We ran r2SCAN+rVV10//rev-vdW-DF2 on SiH3I on the Ni/Si-terminated NiSi(010) surface (b < a < c setting) (remark: the same calculation in rev-vdW-DF2 missed its lab check on binding energies; some starts fell apart, so it may be short-lived) and found that its adsorption free energy in the harmonic approximation at 200 °C and 10 Pa is -0.12 eV, its adsorption free energy in the harmonic approximation at 300 °C and 10 Pa is 0.14 eV and its adsorption free energy in the harmonic approximation at 400 °C and 10 Pa is 0.39 eV.
When CH2NH adsorbed on Si-terminated ZrSi2(021) (axes c < a < b) is calculated with RPBE//rev-vdW-DF2 (remark: the same calculation in rev-vdW-DF2 missed its lab check on binding energies), the adsorption free energy in the harmonic approximation at 200 °C and 10 Pa is 0.20 eV, the adsorption free energy in the harmonic approximation at 300 °C and 10 Pa is 0.48 eV and the adsorption free energy in the harmonic approximation at 400 °C and 10 Pa is 0.75 eV.
We ran rev-vdW-DF2 on SiBr3Cl adsorbed on Si-terminated NbSi2(10-12) (remark: this method missed its lab check on binding energies) and found that its adsorption free energy in the harmonic approximation at 200 °C and 10 Pa is 0.81 eV, its adsorption free energy in the harmonic approximation at 300 °C and 10 Pa is 1.07 eV and its adsorption free energy in the harmonic approximation at 400 °C and 10 Pa is 1.32 eV.
When BHF2 adsorbed on Ru(0001) is calculated with rev-vdW-DF2 (remark: this method missed its lab check on binding energies), the adsorption free energy in the harmonic approximation at 200 °C and 10 Pa is 0.14 eV, the adsorption free energy in the harmonic approximation at 300 °C and 10 Pa is 0.38 eV and the adsorption free energy in the harmonic approximation at 400 °C and 10 Pa is 0.61 eV.
We ran r2SCAN+rVV10//rev-vdW-DF2 on adsorbed CH3CCH on ε-TaN(10-11) (N termination) (remark: the same calculation in rev-vdW-DF2 missed its lab check on binding energies) and found that its adsorption free energy in the harmonic approximation at 200 °C and 10 Pa is -2.55 eV, its adsorption free energy in the harmonic approximation at 300 °C and 10 Pa is -2.27 eV and its adsorption free energy in the harmonic approximation at 400 °C and 10 Pa is -2.00 eV.
We ran r2SCAN+rVV10//rev-vdW-DF2 on HCl adsorbed on the Mo (110) facet (remark: the same calculation in rev-vdW-DF2 missed its lab check on binding energies; some starts fell apart, so it may be short-lived) and found that its adsorption free energy in the harmonic approximation at 200 °C and 10 Pa is 0.53 eV, its adsorption free energy in the harmonic approximation at 300 °C and 10 Pa is 0.72 eV and its adsorption free energy in the harmonic approximation at 400 °C and 10 Pa is 0.91 eV.
When CH3CH(CH3)OH adsorbed on the Ir (111) facet is calculated with r2SCAN+rVV10//rev-vdW-DF2 (remark: the same calculation in rev-vdW-DF2 missed its lab check on binding energies), the adsorption free energy in the harmonic approximation at 200 °C and 10 Pa is 0.16 eV, the adsorption free energy in the harmonic approximation at 300 °C and 10 Pa is 0.41 eV and the adsorption free energy in the harmonic approximation at 400 °C and 10 Pa is 0.66 eV.
We ran rev-vdW-DF2 on WO2 adsorbed on the W (110) facet (remark: this method missed its lab check on binding energies) and found that its adsorption free energy in the harmonic approximation at 200 °C and 10 Pa is -5.01 eV, its adsorption free energy in the harmonic approximation at 300 °C and 10 Pa is -4.73 eV and its adsorption free energy in the harmonic approximation at 400 °C and 10 Pa is -4.45 eV.
We ran rev-vdW-DF2 on surface-bound MoOI4 on (10-11)-oriented hexagonal MoSi2 with silicon termination (remark: this method missed its lab check on binding energies) and found that its adsorption free energy in the harmonic approximation at 200 °C and 10 Pa is -2.47 eV, its adsorption free energy in the harmonic approximation at 300 °C and 10 Pa is -2.17 eV and its adsorption free energy in the harmonic approximation at 400 °C and 10 Pa is -1.87 eV.
We ran RPBE//rev-vdW-DF2 on CHCOH adsorbed on Ni(111) (remark: the same calculation in rev-vdW-DF2 missed its lab check on binding energies) and found that its adsorption free energy in the harmonic approximation at 200 °C and 10 Pa is -0.98 eV, its adsorption free energy in the harmonic approximation at 300 °C and 10 Pa is -0.70 eV and its adsorption free energy in the harmonic approximation at 400 °C and 10 Pa is -0.43 eV.
We ran optB88-vdW//rev-vdW-DF2 on SiHF3 adsorbed on the Rh (211) facet (remark: the same calculation in rev-vdW-DF2 missed its lab check on binding energies; some starts fell apart, so it may be short-lived) and found that its adsorption free energy in the harmonic approximation at 200 °C and 10 Pa is 0.79 eV, its adsorption free energy in the harmonic approximation at 300 °C and 10 Pa is 1.00 eV and its adsorption free energy in the harmonic approximation at 400 °C and 10 Pa is 1.21 eV.
We ran optB88-vdW//rev-vdW-DF2 on adsorbed MoCl3 on β-phase Mo2N(001) with a mixed Mo–N termination (remark: the same calculation in rev-vdW-DF2 missed its lab check on binding energies; some starts fell apart, so it may be short-lived) and found that its adsorption free energy in the harmonic approximation at 200 °C and 10 Pa is -3.81 eV, its adsorption free energy in the harmonic approximation at 300 °C and 10 Pa is -3.52 eV and its adsorption free energy in the harmonic approximation at 400 °C and 10 Pa is -3.22 eV.
We ran rev-vdW-DF2 on BH2Cl adsorbed on Cu(111) (remark: this method missed its lab check on binding energies) and found that its adsorption free energy in the harmonic approximation at 200 °C and 10 Pa is 0.21 eV, its adsorption free energy in the harmonic approximation at 300 °C and 10 Pa is 0.46 eV and its adsorption free energy in the harmonic approximation at 400 °C and 10 Pa is 0.70 eV.
When CH3C(CH2)CH3 adsorbed on Ru/Si-terminated CsCl-type RuSi(110) is calculated with rev-vdW-DF2 (remark: this method missed its lab check on binding energies), the adsorption free energy in the harmonic approximation at 200 °C and 10 Pa is 0.47 eV, the adsorption free energy in the harmonic approximation at 300 °C and 10 Pa is 0.73 eV and the adsorption free energy in the harmonic approximation at 400 °C and 10 Pa is 0.98 eV.
We ran optB88-vdW//rev-vdW-DF2 on SiI2/CoSi2(111) (Si-terminated) (remark: the same calculation in rev-vdW-DF2 missed its lab check on binding energies) and found that its adsorption free energy in the harmonic approximation at 200 °C and 10 Pa is -1.01 eV, its adsorption free energy in the harmonic approximation at 300 °C and 10 Pa is -0.73 eV and its adsorption free energy in the harmonic approximation at 400 °C and 10 Pa is -0.46 eV.
We ran optB88-vdW//rev-vdW-DF2 on CO adsorbed at the (011) face of PtSi with Si termination (axis convention b < a < c) (remark: the same calculation in rev-vdW-DF2 missed its lab check on binding energies) and found that its adsorption free energy in the harmonic approximation at 200 °C and 10 Pa is 0.50 eV, its adsorption free energy in the harmonic approximation at 300 °C and 10 Pa is 0.72 eV and its adsorption free energy in the harmonic approximation at 400 °C and 10 Pa is 0.94 eV.
We ran RPBE//rev-vdW-DF2 on NH3 on Al-terminated θ-CuAl2(001) (remark: the same calculation in rev-vdW-DF2 missed its lab check on binding energies) and found that its adsorption free energy in the harmonic approximation at 200 °C and 10 Pa is 0.56 eV, its adsorption free energy in the harmonic approximation at 300 °C and 10 Pa is 0.78 eV and its adsorption free energy in the harmonic approximation at 400 °C and 10 Pa is 0.99 eV.
We ran optB88-vdW//rev-vdW-DF2 on TiF3 adsorbed on Si-terminated C54-TiSi2(111) (remark: the same calculation in rev-vdW-DF2 missed its lab check on binding energies) and found that its adsorption free energy in the harmonic approximation at 200 °C and 10 Pa is -0.53 eV, its adsorption free energy in the harmonic approximation at 300 °C and 10 Pa is -0.28 eV and its adsorption free energy in the harmonic approximation at 400 °C and 10 Pa is -0.04 eV.
We ran r2SCAN+rVV10//rev-vdW-DF2 on cyclopentadiene (C5H6) on the mixed Al/Ir termination of IrAl(110) (remark: the same calculation in rev-vdW-DF2 missed its lab check on binding energies) and found that its adsorption free energy in the harmonic approximation at 200 °C and 10 Pa is -1.02 eV, its adsorption free energy in the harmonic approximation at 300 °C and 10 Pa is -0.73 eV and its adsorption free energy in the harmonic approximation at 400 °C and 10 Pa is -0.44 eV.
We ran optB88-vdW//rev-vdW-DF2 on [AlBr(CH3CH(CH2)CH3)2] adsorbed on Al3Ti(110) terminated by a layer of Al atoms (remark: the same calculation in rev-vdW-DF2 missed its lab check on binding energies; some starts fell apart, so it may be short-lived) and found that its adsorption free energy in the harmonic approximation at 200 °C and 10 Pa is 0.05 eV, its adsorption free energy in the harmonic approximation at 300 °C and 10 Pa is 0.36 eV and its adsorption free energy in the harmonic approximation at 400 °C and 10 Pa is 0.66 eV.
When cyclo[CH(SiH3)CHCHCHCH] adsorbed on Ni-terminated δ-Ni2Si(100) (axes b < a < c) is calculated with RPBE//rev-vdW-DF2 (remark: the same calculation in rev-vdW-DF2 missed its lab check on binding energies), the adsorption free energy in the harmonic approximation at 200 °C and 10 Pa is -0.10 eV, the adsorption free energy in the harmonic approximation at 300 °C and 10 Pa is 0.21 eV and the adsorption free energy in the harmonic approximation at 400 °C and 10 Pa is 0.52 eV.
When I2/NiSi2(111) (Si-terminated) is calculated with RPBE//rev-vdW-DF2 (remark: the same calculation in rev-vdW-DF2 missed its lab check on binding energies), the adsorption free energy in the harmonic approximation at 200 °C and 10 Pa is 0.70 eV, the adsorption free energy in the harmonic approximation at 300 °C and 10 Pa is 0.93 eV and the adsorption free energy in the harmonic approximation at 400 °C and 10 Pa is 1.16 eV.
We ran r2SCAN+rVV10//rev-vdW-DF2 on AlCpCl2 adsorbed on Al/Ni-terminated NiAl(110) (remark: the same calculation in rev-vdW-DF2 missed its lab check on binding energies) and found that its adsorption free energy in the harmonic approximation at 200 °C and 10 Pa is -0.39 eV, its adsorption free energy in the harmonic approximation at 300 °C and 10 Pa is -0.12 eV and its adsorption free energy in the harmonic approximation at 400 °C and 10 Pa is 0.14 eV.
When Al(C2H5)2(2,4-pentanedionate) on CoAl(110) with Al/Co termination (acac: acetylacetonate) is calculated with r2SCAN+rVV10//rev-vdW-DF2 (remark: the same calculation in rev-vdW-DF2 missed its lab check on binding energies; the program warned about an electronic state; the slab's lower magnetic state isn't used), the adsorption free energy in the harmonic approximation at 200 °C and 10 Pa is -0.59 eV, the adsorption free energy in the harmonic approximation at 300 °C and 10 Pa is -0.23 eV and the adsorption free energy in the harmonic approximation at 400 °C and 10 Pa is 0.11 eV.
We ran rev-vdW-DF2 on SiI3N(C(CH3)(NCH3))(CH3) adsorbed on Si-terminated IrSi(011) (axes b < a < c) (remark: this method missed its lab check on binding energies; a lower, chelated state may have been missed) and found that its adsorption free energy in the harmonic approximation at 200 °C and 10 Pa is 0.17 eV, its adsorption free energy in the harmonic approximation at 300 °C and 10 Pa is 0.51 eV and its adsorption free energy in the harmonic approximation at 400 °C and 10 Pa is 0.84 eV.
When (110)-oriented γ-TiAl with Al(N(CH3)2)2F adsorbed on its Al-terminated surface is calculated with optB88-vdW//rev-vdW-DF2 (remark: the same calculation in rev-vdW-DF2 missed its lab check on binding energies), the adsorption free energy in the harmonic approximation at 200 °C and 10 Pa is -1.37 eV, the adsorption free energy in the harmonic approximation at 300 °C and 10 Pa is -1.05 eV and the adsorption free energy in the harmonic approximation at 400 °C and 10 Pa is -0.73 eV.
When Co(iPr-dad)2 adsorbed on Co/Si-terminated CoSi(100) (iPr-dad: 1,4-diisopropyl-1,4-diazabutadiene) is calculated with optB88-vdW//rev-vdW-DF2 (remark: the same calculation in rev-vdW-DF2 missed its lab check on binding energies; an adsorbed state has a lower form, perhaps behind a barrier), the adsorption free energy in the harmonic approximation at 200 °C and 10 Pa is -0.46 eV, the adsorption free energy in the harmonic approximation at 300 °C and 10 Pa is -0.08 eV and the adsorption free energy in the harmonic approximation at 400 °C and 10 Pa is 0.30 eV.
We ran rev-vdW-DF2 on CH3CCH adsorbed on Al-terminated Al3Ta(110) (remark: this method missed its lab check on binding energies) and found that its adsorption free energy in the harmonic approximation at 200 °C and 10 Pa is -0.38 eV, its adsorption free energy in the harmonic approximation at 300 °C and 10 Pa is -0.12 eV and its adsorption free energy in the harmonic approximation at 400 °C and 10 Pa is 0.14 eV.
We ran RPBE//rev-vdW-DF2 on TiF4 adsorbed on Ti5Si3(0001) exposing both Si and Ti atoms (remark: the same calculation in rev-vdW-DF2 missed its lab check on binding energies; the program warned about an electronic state) and found that its adsorption free energy in the harmonic approximation at 200 °C and 10 Pa is 0.19 eV, its adsorption free energy in the harmonic approximation at 300 °C and 10 Pa is 0.45 eV and its adsorption free energy in the harmonic approximation at 400 °C and 10 Pa is 0.70 eV.
We ran rev-vdW-DF2 on Ta(CH3)3Cl2/TaSi2(10-12) (Si-terminated) (remark: this method missed its lab check on binding energies) and found that its adsorption free energy in the harmonic approximation at 200 °C and 10 Pa is 0.52 eV, its adsorption free energy in the harmonic approximation at 300 °C and 10 Pa is 0.87 eV and its adsorption free energy in the harmonic approximation at 400 °C and 10 Pa is 1.22 eV.